Computed values

We ran r2SCAN+D3(BJ) on Ga3P3H2 [#160] and found that its harmonic average of the effective mass of holes over crystal directions is 0.333 m0.

When a GaAl2Sb3(010) slab [#44] (slab thickness = 19.6 Å) is calculated with r2SCAN, the nearest-neighbor distance averaged over all atoms is 2.662 Å, the slab thickness between the outermost nuclei is 17.97 Å and the shortest interatomic distance is 2.643 Å.

We ran PBEsol on the (11-20) surface of KYF4 [R-3m] (6.0 Å film) and found that its valence band maximum below the vacuum level is 8.27 eV.

We ran PBE on C49 zirconium disilicide and found that its formation energy from the elements is -0.67 eV/atom. In experiments on it, the formation enthalpy is -159 kJ/mol (298 K).

When a (11-20) slab of AgCrS2 (silver chromium disulfide) [#160] (slab thickness = 3.5 Å) is calculated with r2SCAN, the work function Φ is 5.13 eV.

When a neutral N vacancy (next to 1 Ge) in MgGeN2 [P3m1] (36-atom cell) is calculated with WC (remark: doubtful), the total spin moment ms of the cell is 0.111 μ_B and the maximum spin magnetic moment on a single atom is 0.004 μ_B.

When the (010) surface of SnSiO4 [Cmmm] (12.8 Å film) is calculated with HSE06@PBE, the valence band maximum below the vacuum level is 8.57 eV.

We ran LDA on MgSnSTe [R3m] and found that its formation energy from the elements is -0.73 eV/atom.

We ran HSEsol on a sodium dopant on a potassium site (NaK) in KLiTe [#129] (1 of 8 replaced) and found that its computed widest gap in the density of states around EF is 3.102 eV and its computed ε(lowest unoccupied) − ε(highest occupied) is 3.102 eV.

We ran optB88-vdW on NbMoTe4 [#187] and found that its mean density of states in a window of roughly ±0.4 eV centred on EF is 0.471 states/eV per atom.

When a Pb3Se2Te(001) slab [#71] (slab thickness = 6.6 Å) is calculated with PBEsol, the work function Φ is 4.20 eV.

We ran PBEsol on a LaAgO2(11-20) slab [#166] (slab thickness = 7.6 Å) and found that its electron affinity χ is 1.74 eV.

We ran PBE on a (11-20) slab of CuAlTe2 (copper aluminum ditelluride) [#166] (slab thickness = 4.0 Å) and found that its computed energy band gap is 1.95 eV. When bulk CuAlTe2 (chalcopyrite, I-42d) is measured, the band gap is 2.06 eV (300 K).

When a copper dopant on a zinc site (CuZn) in schafarzikite-type zinc antimonite (1 of 4 replaced) is calculated with HSE06, the computed ε(lowest unoccupied) − ε(highest occupied) is 3.619 eV, the total spin moment ms of the cell is 1 μ_B and the maximum spin magnetic moment on a single atom is 0.747 μ_B.

When a (010)-oriented film of CdHg2Te3 (approximately 14 Å thick, {110} in cubic notation, with selenium replacing the outermost tellurium) is calculated with r2SCAN, the valence band maximum below the vacuum level is 5.41 eV.

When a sheet of SnSSe [P21/m] (1 layer) is calculated with PBE+D3(BJ), the formation energy from the elements is -0.38 eV/atom.

When MoRu2Al [#225] is calculated with PET-OMat-S (machine-learned potential), the bulk modulus K is 237 GPa.

We ran LDA on an aluminum dopant on a germanium site (AlGe) in Li2SrGeS4 [#121] (+0.8% (001) epitaxial strain, dopant fraction 1/4) and found that its lattice parameter along the a axis is 6.505 Å, its cell parameter along the c axis is 7.474 Å, its ⟨dNN⟩ (dopant site, 4-fold coordination) is 2.232 Å and its change in average atomic volume is -0.510 %.

We ran LDA on an isolated sheet of SnGeS3 [#14] (2-layer) and found that its electron affinity χ is 4.32 eV.

We ran HSE06@PBE on a Ge5STe4(010) slab [#8] (slab thickness = 8.2 Å) and found that its computed energy band gap is 1.04 eV.

We ran r2SCAN on a neutral carbon vacancy (VC) in Ta2CN [#156] (calculated in a cell of 36 atoms) and found that its average outward displacement of the defect's nearest neighbors is -0.222 Å and its maximum host-atom displacement is 0.544 Å.

We ran PBEsol on a neutral boron interstitial defect (B_i) in BaRu2P2 [#139] (relative to the pure elements, supercell of 25 atoms) and found that its formation energy is 1.45 eV.

We ran PBEsol on a bromine dopant on a sulfur site (BrS) (site 1 of 3) in a sheet of Mo3SeS5 (Br doping level: 20%) (remark: doubtful) and found that its total spin moment ms of the cell is 0.440 μ_B and its maximum spin magnetic moment on a single atom is 0.093 μ_B.

When a silver dopant on an iridium site (AgIr) in IrCuAl4 [#166] (1 of 4 replaced) is calculated with r2SCAN, the mean density of states in a window of roughly ±0.4 eV centred on EF is 0.356 states/eV per atom.